DFT results

Crystal; Space group; Case; Method; Computed band gap [eV]; lab value
LaYSbBi; R3m; uniaxial strain ∥ [11-20]: -2%; HISS+SOC; 0.0; -
K4Au4SnGe; C2; -; hybrid DFT (HSE06); 0.0; -
PbClI; C2/m; -; DD-PBE0; 3.7; -
Mg2CdY3Cu3; Amm2; -2.25% biaxial strain in the (001) plane, other dimensions held; HISS; 0.0; -
RbHgBr3; Pm-3m; -; DFT-LDA; 0.0; -
B-tantalum(V) oxide; -; uniaxial strain ∥ [100]: -1.5%; hybrid DFT (HSE06); 4.8; unstrained Ta2O5 (phase not stated): band gap = 4.0 eV
Sc3IrRhPb; I4/mmm; I4/mmm order with 80% unlike pairs; DFT (r2SCAN); 0.0; -
C2Cl4; P21/c; at 2 GPa; HSE06+D3; 4.7; -